{"formula": "amorphous oxide with a metal composition of In:Ga:Zn = 1:3:6", "case": "O atom (bonded to 1 In, 1 Ga and 1 Zn; 3.00 Å from the defect) at interstitial H (charge -1; as a hydroxyl; nearest metals Ga at 2.4 Å, Zn at 2.6 Å, In at 2.7 Å, In at 2.7 Å and Zn at 3.0 Å)", "xc": "DFT (r2SCAN)", "remark": "such values missed their lab check; a learned potential made the glass; metals trap two of the electrons, and in HSE06 such forms are almost never as stable as charge +1", "quadrupole coupling C_Q of ¹⁷O [MHz]": 2.41, "field-gradient asymmetry η": 0.67}
{"formula": "fluorine-passivated Si(100)-2×1 surface with one fluorine atom on each dimer atom", "case": "etch step (*Si)2(*SiF)SiF + HCl(g) → (*Si)2SiClF + *SiHF (HCl breaking the Si-Si dimer bond), periodic slab with a lateral area of 1.18 nm²", "xc": "transition-state theory on rev-vdW-DF2//r²SCAN+rVV10", "remark": "r2SCAN+rVV10 missed its lab check on barriers", "log10 of the rate of crossing the barrier in s⁻¹ (from the gas at 1 Torr, per free site, 25 °C)": -14.9, "log10 of the rate of crossing the barrier in s⁻¹ (from the gas at 1 Torr, per free site, 250 °C)": -7.3, "log10 of the rate of crossing the barrier in s⁻¹ (from the gas at 1 Torr, per free site, 600 °C)": -3.2, "log10 of the rate constant of crossing the barrier in s⁻¹ (from the adsorbed state, 25 °C)": -8.4, "log10 of the rate constant of crossing the barrier in s⁻¹ (from the adsorbed state, 250 °C)": 0.1}
{"formula": "GaN(0001) with a full mixed monolayer on the first-layer Ga atoms (75% OH, 25% H2O)", "case": "band of the O-H stretch of OH bonded to Ga (3 modes per cell), lateral cell size 1.0 nm²", "xc": "rev-vdW-DF2", "remark": "the slab has an unscreened polarization field", "mean length of the stretching bonds [Å]": 0.976}
{"formula": "cubic AlRu", "sg": "Pm-3m, No. 221", "case": "tensile axis [111], superimposed isotropic tension held at 2 GPa, remaining stresses relaxed, with the hydrostatically expanded crystal as the stress and strain reference", "xc": "DFT (r2SCAN)", "remark": "run without spin, though a magnetic state lies lower at the highest stress", "transverse strain (perpendicular to the load and to [1-10], at 1% tensile strain) [%]": -0.2, "transverse strain (perpendicular to the load and to [1-10], at 2.5% tensile strain) [%]": -0.6, "transverse strain (perpendicular to the load and to [1-10], at 5% tensile strain) [%]": -1.2, "transverse strain (perpendicular to the load and to [1-10], at 7.5% tensile strain) [%]": -1.8, "transverse strain (perpendicular to the load and to [1-10], at 10% tensile strain) [%]": -2.4, "transverse strain (perpendicular to the load and to [1-10], at 12.5% tensile strain) [%]": -3.0}
{"formula": "electron-induced ion-pair dissociation of gaseous InF2(NH2) into NH2⁺ and InF2⁻", "xc": "CCSD(T)//ωB97X-D3(BJ)", "remark": "not checked against measurements", "thermochemical threshold energy at 0 K [eV]": 10.86}
{"formula": "tetragonal Al3Ru2", "sg": "I4/mmm, No. 139", "case": "Cl at an interstitial site", "xc": "r²SCAN + defect scattering theory", "remark": "not checked against measurements", "residual resistivity in the dilute limit (averaged over directions) [μΩ cm per at.%]": 57.5, "residual resistivity in the dilute limit (along a) [μΩ cm per at.%]": 29.9, "residual resistivity in the dilute limit (along c) [μΩ cm per at.%]": 113}
{"formula": "Mo(110) (bare) against a-Si3N4 terminated by NH2 at 4.3 per nm² and NH at 4.3 per nm²", "case": "initial uptake of Mo(CO)6 after the inhibitor trimethoxy(phenyl)silane (100 Pa; a full layer wherever it stays), precursor partial pressure 10 Pa", "xc": "transition-state theory on r²SCAN+rVV10 (no better than guessing on published processes)", "remark": "this method missed its lab check on sticking probabilities; first steps on ideal surfaces, not a film's selectivity; one patch of a glass that a learned potential made; the slab has a lower form; this approach missed its lab check on selectivity; uptake on Mo(110) is rough", "log10 of the uptake rate on Mo(110) over that on Si3N4 (150 °C)": 11.8, "log10 of the uptake rate on Mo(110) over that on Si3N4 (250 °C)": 10.3, "log10 of the uptake rate on Mo(110) over that on Si3N4 (350 °C)": 9.3}
{"formula": "hexagonal La2O3", "sg": "P-3m1", "case": "Ge on La's site, in its lowest form at each charge", "xc": "hybrid DFT (HSE06)", "remark": "not checked against measurements", "transition level above the valence band top at a hydrostatic volume change of -1.5% (+1/-1) [eV]": 3.454, "transition level above the valence band top at a hydrostatic volume change of +1.5% (+1/-1) [eV]": 3.408, "transition level above the valence band top at -2% biaxial strain in the (001) plane (+1/-1) [eV]": 3.612, "transition level above the valence band top at +2% biaxial strain in the (001) plane (+1/-1) [eV]": 3.162, "transition level above the valence band top at -1% strain under uniaxial stress along [100] in the most favourable orientation (+1/-1) [eV]": 3.412, "transition level above the valence band top at +1% strain under uniaxial stress along [100] in the most favourable orientation (+1/-1) [eV]": 3.391}
{"formula": "β-Ga2O3(010), hydroxylated, terminal OH 5.8 nm⁻², bridging OH 5.8 nm⁻²", "case": "reaction O-H* + HfCl4 → O-HfCl3* + HCl (first ligand exchange), 1.37 nm² slab cell", "xc": "transition-state theory on ωB97M-V//r²SCAN+rVV10", "remark": "r2SCAN+rVV10 missed its lab check on barriers; a higher saddle may lie on the way; the products lie above the transition state", "log10 of the rate constant of crossing the barrier in s⁻¹ (from the adsorbed state, 100 °C)": -7.5, "log10 of the rate constant of crossing the barrier in s⁻¹ (from the adsorbed state, 200 °C)": -3.1, "log10 of the rate constant of crossing the barrier in s⁻¹ (from the adsorbed state, 300 °C)": -0.2, "log10 of the rate constant of crossing the barrier in s⁻¹ (from the adsorbed state, 400 °C)": 1.8}
{"formula": "gaseous CoCl2(NH3)", "xc": "ωB97M-V//PBE0-D3(BJ)", "energy of the broken-symmetry doublet relative to the quartet [kJ/mol]": 75.8}
{"formula": "(0001) surface of LaF3", "case": "ligand transfer F* + BCl3 → Cl* + BFCl2, which hands Cl to a top La atom (originally bonded to 9 F), lateral cell area of 1.33 nm²", "xc": "r²SCAN+rVV10", "remark": "this method missed its lab check on barriers", "activation barrier (from the adsorbed state) [eV]": 0.39, "transition-state energy (relative to the separated reactants) [eV]": -0.93, "reverse barrier (from the adsorbed products) [eV]": 0.31, "overall barrier (largest rise from any state to a later one, desorption included) [eV]": 0.56}
{"formula": "Hf(NH2)Br* → Hf(HBr)(NH)* on Hf/N-terminated HfN(100)", "xc": "rev-vdW-DF2", "remark": "this method puts whole depositions too far uphill; the program warned about an electronic state; a pose with a barely broken bond is lower", "reaction energy (each species adsorbed separately) [eV]": 2.88}
{"formula": "aqueous half-reaction [Cu(C2O4)2(H2O)]²⁻ + e⁻ ⇌ [Cu(C2O4)2]³⁻ + H2O", "case": "ligand, in any protonation state: oxalate", "xc": "r²SCAN-D4/SMD//B3LYP-D4 with 12 explicit outer waters", "remark": "the method's mean absolute error on like measurements is 0.30 V", "standard reduction potential vs SHE [V]": -0.69}
{"formula": "gaseous MoOCl2⁻", "case": "doublet, anion of: dichlorooxomolybdenum", "xc": "PBE0-D3(BJ)//ωB97X-D3(BJ)", "electronic energy of the quartet relative to the doublet [eV]": 0.12}
{"formula": "zinc–selenium neutral-atom pair in isolation", "case": "head-on impact, CM-frame energies, lowest electronic state obtained", "xc": "scalar-relativistic r²SCAN", "remark": "not checked against measurements", "distance of closest approach (at 1000 eV) [Å]": 0.581, "distance of closest approach (at 3000 eV) [Å]": 0.4045}
{"formula": "an O vacancy with added F near the interface of amorphous Al2O3 on amorphous InGaZnO4", "case": "0.6 Å into the amorphous Al2O3 from interface 1", "xc": "hybrid DFT (HSE06)", "remark": "one site in one model; a lower structure may be missing; not checked against measurements", "binding energy (positive if bound) relative to interstitial F 4.2 Å into the amorphous Al2O3 (Fermi level at the VBM of amorphous InGaZnO4) [eV]": 0.84, "binding energy (positive if bound) relative to interstitial F 4.2 Å into the amorphous Al2O3 (Fermi level at mid-gap of amorphous InGaZnO4) [eV]": 0.84, "binding energy (positive if bound) relative to interstitial F 4.2 Å into the amorphous Al2O3 (Fermi level at the CBM of amorphous InGaZnO4) [eV]": 0.84}
{"formula": "α-cristobalite SiO2(101) with 4.9 single silanols per nm²", "case": "band of the torsion of OH bonded to Si (2 modes per cell) at the reacting site before the step Hf-O-H* + SiCl4 → Hf-O-SiCl3* + HCl (earlier: HfCl4 binds at O-H and loses Cl as HCl, then H2O replaces the grafted group's Cl with OH, releasing HCl (three times)), 1.6 nm² cell", "xc": "DFT-PBEsol", "remark": "not checked against measurements", "infrared intensity (per cell, field normal to the surface) [km/mol]": 33}
{"formula": "reaction AlH(CH3)2Cl* + ScCl2* → Al(CH3)2Cl* + ScHCl2* on the Al/Sc-terminated Al3Sc(111) surface", "xc": "r²SCAN+rVV10//rev-vdW-DF2", "remark": "this method puts whole depositions too far uphill", "reaction energy (each species adsorbed separately) [eV]": -0.12}
{"formula": "amorphous In-Ga-O with In:Ga = 1:2", "case": "Ga atom (bonded to 5 O; 3.72 Å from the defect) at interstitial H (charge -1; as H on metal; nearest metals Ga at 1.5 Å, Ga at 2.2 Å, Ga at 2.8 Å, Ga at 3.1 Å and Ga at 3.7 Å)", "xc": "DFT (r2SCAN)", "remark": "such values missed their lab check; a learned potential made the glass; usually not the lowest form at this charge; includes a lasting rearrangement of the glass", "quadrupole coupling C_Q of ⁷¹Ga [MHz]": -29.2, "field-gradient asymmetry η": 0.48}
{"formula": "single molybdenum adatom on a pseudomorphic palladium monolayer on molybdenum (110)", "xc": "transition-state theory on r²SCAN+rVV10", "remark": "not checked against measurements; functionals disagree on its spin; the added element's arrangement is assumed", "rate per path of hopping in the easiest direction (25 °C) [s⁻¹]": 1.5e+07, "rate per path of hopping in the easiest direction (100 °C) [s⁻¹]": 1.7e+08, "rate per path of hopping in the easiest direction (250 °C) [s⁻¹]": 2.6e+09, "rate per path of hopping in the easiest direction (400 °C) [s⁻¹]": 1.2e+10}
{"formula": "non-crystalline Hf2Si2O5N2", "case": "reaction Hf-N + NH3 → Hf-NH2 + H-N of one molecule with one Hf-N bond, single typical site: bond length 2.33 Å, Hf under attack with 6 O and 1 N neighbors, departing N with 1 Si and 3 Hf neighbors and angles to the bond of 90°, 101° and 114°", "xc": "transition-state theory on r²SCAN+rVV10", "remark": "not checked against measurements; a learned potential made the glass; other bonds change too; includes the molecule's move from another atom, where it may react more easily; no tunnelling or back reaction", "log10 of the prefactor in s⁻¹ (including the zero-point term, 25 °C)": 14.7, "log10 of the prefactor in s⁻¹ (including the zero-point term, 400 °C)": 13.4, "log10 of the prefactor in s⁻¹ (including the zero-point term, 900 °C)": 13.0}
{"formula": "gas-phase dissociative electron attachment e⁻ + SiMe(NH2)3 → SiMe(NH2)2⁻ + NH2", "xc": "CCSD(T)//ωB97X-D3(BJ)", "remark": "not checked against measurements", "thermochemical threshold energy at 0 K [eV]": 3.97}
{"formula": "gas-phase ion-pair formation e⁻ + Si(O)HMe → Si(O)H⁺ (rearranged) + CH3⁻ + e⁻", "xc": "B2GP-PLYP-D3(BJ)//ωB97X-D3(BJ)", "remark": "not checked against measurements", "thermochemical threshold energy at 0 K [eV]": 9.87}
{"formula": "electron-impact dissociative attachment of RuF3Cl gas forming RuF2Cl and F⁻", "xc": "CCSD(T)//ωB97X-D3(BJ)", "remark": "not checked against measurements; some of this molecule's thresholds have a large triples correction; a ground state's spin is unsure", "thermochemical threshold energy at 0 K [eV]": -0.18}